Q: What does r²SCAN+U give for cubic Ba2GaUO6 (barium gallium uranium oxide) (Fm-3m, no. 225)?
A: The mean atomic volume is 14 Å³ per atom.

Task: estimate the r²SCAN0 result for rhombohedral cesium bromate (R3m, no. 160).
Answer: magnetization M 0.0 μB per atom

Q: What does r2SCAN meta-GGA give for tetragonal W6CoP2 (tungsten cobalt phosphide) (P-4m2, no. 115)?
A: The heat of formation is -0.2 eV atom⁻¹.

Q: What does PBE+U give for rhombohedral Rb2Mn2O3(SeO3)2 (R3m, no. 160)?
A: The maximum on-site magnetic moment is 2.74 μ_B, the volume magnetization μ0M is 0.00 T and the ferromagnetic stabilization energy relative to the lowest competing magnetic order is -27 meV per magnetic atom.